Calculated properties

Task: estimate the r2SCAN+rVV10 result for Ca4Sb2Te (space group Fd-3m).
Answer: ε$_{STH}$ − ε$_{VBM}$ 0.55 eV and self-trapping energy for holes 0.18 eV

Q: What does the study of doping limits (r2SCAN+rVV10, against HSE06's band edges) give for AgCd2AlTe4 (space group I-4)?
A: The E$_F$ − E$_V$ at the p-type doping limit is 0.37 eV and the n-type Fermi-level pinning position below the conduction band edge is 0.644 eV.

Q: What does DFT (r2SCAN) give for LiIrCu (space group C2/m)?
A: The net magnetic moment μ is 0.00 μ_B/atom.

Task: estimate the DFT (r2SCAN) result for V$_{16}$Se$_{15}$I (space group Cm).
Answer: formation energy from the elements -0.97 eV per atom

Q: What does DFT (r2SCAN) give for CeRhIn (space group P-62m) (remark: the magnetic order is undecided)?
A: The largest atomic magnetic moment is 0.84 Bohr magnetons, the μ_0M_s is 0.16 T, the magnitude of the spin polarisation P at the Fermi energy is 52 % and the energy of the lowest non-ferromagnetic order relative to the ferromagnetic state is 1 meV per magnetic atom.

Q: What does DFT (r2SCAN) give for Sr$_4$Ti$_3$Nb$_2$O$_{15}$ (space group R$\bar{3}$m)?
A: The volume is 12.6 A^3/atom.

Q: What does vdW-DF-cx give for NbPd2Te3 (space group P21/m)?
A: The theoretical bandgap energy is 0.00 eV.

Q: What does DFT (r2SCAN) give for Zr$_9$Mo$_4$Fe (space group P6$_3$/mmc) (remark: the magnetic order is undecided)?
A: The net magnetic moment μ is 0.08 μ_B/atom.

Task: estimate the DFT (PBEsol) result for the (112) surface of CePt2Be2N (space group I4/mmm).
Answer: E$_{surf}$ 1.61 J/m2

Task: estimate the DFT (r2SCAN) result for Nb$_3$V(331) (space group Fm$\bar{3}$m).
Answer: E$_{surf}$ 2.43 J/m2

Task: estimate the HSEsol result for Ba$_{15}$CrSn$_8$Te$_{24}$ (space group P1).
Answer: formation energy from the elements -1.32 eV per atom

Q: What does DFT (r2SCAN) give for Y3In5O12 (space group Ia-3d)?
A: The bulk modulus B is 141 GPa.

Q: What does r2SCAN+rVV10 give for YIn2S4 (space group R-3m)?
A: The formation energy from the elements is -1.20 eV per atom.

Task: estimate the r2SCAN+rVV10 result for Sr2FeSbO6 (space group C2/m).
Answer: smallest separation ΔE$_{min}$ to the next band for near-edge hole states 0.70 eV, smallest principal effective mass of holes 0.51 m_e, depth of the highest opposite-spin valence state below the valence band maximum 0.00 eV and splitting between the top two valence bands at the VBM 0.80 eV

Task: estimate the HSE06+D3 result for CuMg$_2$GaTe$_4$ (space group I$\bar{4}$2m).
Answer: theoretical smallest valence-to-conduction band separation at the same k-point 2.11 eV, theoretical fundamental gap including spin–orbit effects 1.79 eV, theoretical density 4.94 g/cm3 and energy relative to the most stable decomposition products 66 meV/atom

Q: What does a hydrogen-like model (on r2SCAN's band mass) give for the gallium interstitial in red zinc diphosphide (remark: a hydrogen-like estimate)?
A: The DD-RSH-CAM donor ionization energy is 0.16 eV and the distance of the deepest charge transition level from the closer band edge, calculated with DD-RSH-CAM is 0.16 eV.